DFT results

r2SCAN+rVV10, with independent particles predicts that YAgSb (F-43m, No. 216) has a film's extinction coefficient k at 193 nm of 1.84, a film's refractive index n at 193 nm of 1.08 and a thickness for an optical density of 3 at 193 nm of 61 nm.
r2SCAN, with independent particles predicts that CaCuSn (F-43m, No. 216) has a film's extinction coefficient k at 193 nm of 2.04 and a film's refractive index n at 193 nm of 0.88.
r2SCAN, with independent particles gives NpRu6Al5 (C2/m, No. 12) a film's extinction coefficient k at 193 nm of 1.87, a film's refractive index n at 193 nm of 2.09 and a thickness for an optical density of 3 at 193 nm of 56 nm.
r2SCAN+rVV10, with independent particles predicts that Tm4Bi3Te (Cmmm, No. 65) has a film's extinction coefficient k at 193 nm of 2.10 and a film's refractive index n at 193 nm of 1.64.
r2SCAN, with independent particles gives Au3Ge (I4/mmm) a film's extinction coefficient k at 193 nm of 1.75 and a film's refractive index n at 193 nm of 1.31.
r2SCAN, with independent particles predicts that γ′-Fe4N (Pm-3m, No. 221) has a film's extinction coefficient k at 193 nm of 1.91 and a film's refractive index n at 193 nm of 1.90.
r2SCAN+rVV10 with the gap of HSE06, with independent particles gives NbFeSb (F-43m) a film's extinction coefficient k at 193 nm of 2.67 and a film's refractive index n at 193 nm of 2.06.
r2SCAN, with independent particles gives Nb2Cr3Al (R-3m, No. 166) a film's extinction coefficient k at 193 nm of 2.36, a film's refractive index n at 193 nm of 0.98 and a thickness for an optical density of 3 at 193 nm of 48 nm.
r2SCAN with the gap of HSE06, with independent particles predicts that Zn2VO4 (Imma, No. 74) has a film's extinction coefficient k at 193 nm of 0.61 and a film's refractive index n at 193 nm of 2.16.
r2SCAN+rVV10, with independent particles predicts that SrIn2Bi2 (P6_3/mmc, No. 194) has a film's extinction coefficient k at 193 nm of 1.84, a film's refractive index n at 193 nm of 0.72 and a thickness for an optical density of 3 at 193 nm of 63 nm.
r2SCAN+rVV10, with independent particles predicts that InSb2Se4 (R-3m, No. 166) has a film's extinction coefficient k at 193 nm of 1.59 and a film's refractive index n at 193 nm of 1.05.
r2SCAN, with independent particles gives Li2Cu3 (I4/mmm, No. 139) a film's extinction coefficient k at 193 nm of 1.31 and a film's refractive index n at 193 nm of 0.67.